A Hf atom (bonded to 6 O at 2.01 to 2.66 Å and 1 W at 2.92 Å; 2.5 Å into the amorphous HfO2 from the electrode's outer plane) in a stack of amorphous HfO2 between W(110) electrodes with 6.2 more O per nm² was studied in PBEsol ΔSCF on r2SCAN geometries (remark: atoms' shifts narrowly missed their lab check; one small model of the interface; the stack has a lower, rebuilt form; a final state screened by an electron from the metal, up to 1 eV under the poorly screened one; the oxide's binding energies are probably too high), where its Hf 4f BE shift vs. HfF4(g) (solid from E_F, gas from E_vac) equals -8.85 eV.
Within optB88-vdW//rev-vdW-DF2, the dissociation of adsorbed BHBr2 into adsorbed BHBr and Br on Mo(110) (remark: not checked against measurements) is found to have a reaction energy with each species adsorbed separately of -1.12 eV.
Within r2SCAN + harmonic transition-state theory, a Ga dangling bond (backed by two As and one O) near the interface of Al2O3 on cation-terminated In0.5Ga0.5As(001) (0.5 Å into the In0.5Ga0.5As from interface 1, the upper cation-terminated (001) face of In0.5Ga0.5As against Al2O3, total charge +1, reaction: Ga-H → bare Ga + H in a nearby bond) (remark: one path at one site in one model; the bonds that change differ from those named; a higher saddle may be missing; only H's modes are counted; no tunnelling; not checked against measurements) is found to have a hydrogen/deuterium rate ratio of the back reaction at 125 °C of 1.7 and a hydrogen/deuterium rate ratio of the back reaction at 400 °C of 1.5.
Within CCSD(T)//ωB97X-D3(BJ), dissociative electron attachment to gas-phase OsF3 yielding OsF2⁻ + F (remark: not checked against measurements) is found to have a thermochemical threshold at 0 K of 1.24 eV.
the gas-phase dissociation Hf(CF3)(OMe)3 → Hf(OMe)3 + CF3 was studied in ωB97M-V//ωB97X-D3(BJ) (remark: not checked against measurements), where its 0 K bond dissociation energy equals 3.63 eV.
Ge2H6 adsorbed on Si(100)-(2×1), with one Cl on each dimer atom (1.18 nm² cell) was studied in r2SCAN+rVV10, where its closest Ge···Cl contact, Ge of the molecule to Cl of the surface equals 3.70 Å.
A surface O atom (bonded to 3 Al; accepting an H bond from O; 2.9 Å below the adsorbate-free surface's top heavy atom) beside intact adsorbed SiCl4 on amorphous Al2O3 with 7.2 OH groups/nm² (coverage = 0.90/nm2) was studied in r2SCAN+rVV10 (remark: one small patch, and a learned potential made the glass; the surface is metastable, as it has a lower form; a bond of the surface opens), where its minimum bond distance r_min(O–Al) equals 1.77 Å, its longest O–Al bond equals 1.89 Å and its hydrogen-bond distance to the H of the donor O–H group equals 1.75 Å.
gaseous SiHBrI (name: bromoiodosilyl radical) was studied in binary-encounter-Bethe (BEB) theory on Hartree-Fock orbitals with an ωB97M-V threshold (remark: not checked against measurements), where its electron collisional ionisation rate coefficient in a Maxwellian plasma with kT_e = 2 eV equals 5.9e-16 m³/s, its electron collisional ionisation rate coefficient in a Maxwellian plasma with kT_e = 3 eV equals 4.2e-15 m³/s, its electron collisional ionisation rate coefficient in a Maxwellian plasma with kT_e = 5 eV equals 2.4e-14 m³/s and its electron collisional ionisation rate coefficient in a Maxwellian plasma with kT_e = 10 eV equals 1.1e-13 m³/s.
the gas-phase dissociation W(CO)3(NH3) → W(CO)2(NH3) + CO was studied in r2SCAN-D4//ωB97X-D3(BJ) (remark: not checked against measurements), where its 0 K bond dissociation energy equals 3.22 eV.
Tricarbonyl(trimethylenemethane)ruthenium adsorbed on a full inhibitor layer of acetic acid (bound by AcOH → C2H3O2* + ½ H2; 5.6 per nm²), less one molecule per cell, on bare TiN(100) (1.78 nm² cell) was studied in optB88-vdW//r2SCAN+rVV10 (remark: not checked against measurements), where its energy of molecular adsorption, with negative values meaning bound equals -1.15 eV.
Within r2SCAN meta-GGA, mode I cleavage on (100) in CoSi2 (Fm-3m, #225) (C1 fluorite lattice, split at a 1.33 Å interlayer gap into cobalt-terminated and silicon-terminated halves) (remark: r2SCAN probably overstates the clean faces' magnetism) is found to have a traction at a rigid opening displacement of 1.4 Å of 20.8 GPa, a traction at a rigid opening displacement of 1.9 Å of 12.5 GPa, a traction at a rigid opening displacement of 2.6 Å of 4.96 GPa and a traction at a rigid opening displacement of 3.6 Å of 1.35 GPa.
the gas-phase electron-impact dissociative ionization SiFI + e⁻ → I⁺ + SiF + 2e⁻ was studied in PBE0-D3(BJ)//ωB97X-D3(BJ) (remark: not checked against measurements), where its thermochemical threshold at 0 K equals 13.48 eV.
Within detailed balance with unit sticking on optB88-vdW//rev-vdW-DF2, C2H4 surface species on a RuAl(100) slab with aluminum termination (remark: the same calculation in rev-vdW-DF2 missed its lab check on binding energies) is found to have a log10 k_des(200 °C) in s⁻¹ of 6.0, a log10 k_des(300 °C) in s⁻¹ of 7.8 and a log10 k_des(400 °C) in s⁻¹ of 9.1.
Within harmonic transition-state theory on rev-vdW-DF2, the reaction IrH(CO)3* → IrH(CO)2* + CO* on Ir(111) (remark: this method missed its lab check on barriers) is found to have a 200 °C forward rate constant, log10(k/s⁻¹) of 12.6, a 300 °C forward rate constant, log10(k/s⁻¹) of 12.6, a 400 °C forward rate constant, log10(k/s⁻¹) of 12.6 and a log10 of the reverse reaction rate per site in s⁻¹ at unit coverages and 300 °C of 8.0.
a single Ge adatom on bare Ge(100), with buckled dimers (p(2×2)) was studied in transition-state theory on HSE06//r2SCAN+rVV10 (remark: the same calculation in r2SCAN+rVV10 missed its lab check on barriers; the prefactor is assumed, and may be tenfold off), where its adatom hop rate per path along the easy diffusion direction at 25 °C equals 480 s⁻¹, its adatom hop rate per path along the easy diffusion direction at 100 °C equals 65000 s⁻¹, its adatom hop rate per path along the easy diffusion direction at 250 °C equals 1.9e+07 s⁻¹ and its adatom hop rate per path along the easy diffusion direction at 400 °C equals 4.7e+08 s⁻¹.
Within LAK with a full core hole on r2SCAN geometries, an O atom (neighbours In at 2.16 Å (which has 5 O), In at 2.16 Å (6 O), In at 2.19 Å (5 O), In at 2.29 Å (5 O)) in amorphous In-Ga-Zn oxide (In:Ga:Zn = 10:1:1) (defect-free, quenched sample 3, 1 eV broadening, energy scale calibrated to ZnO's measured peak) (remark: not checked against measurements; a learned potential made the glass) is found to have an oxygen K-edge photoabsorption cross section at peak 1 of 2 of 0.85 Mb and a cross section at the 2nd of 2 maxima in the O K-edge NEXAFS of 1.03 Mb.